formula  space group  functional  K_0 [GPa]
Fe5CoPt2  R-3m  r2SCAN  195
Nb12CrAl5C6  P-62m  r2SCAN  177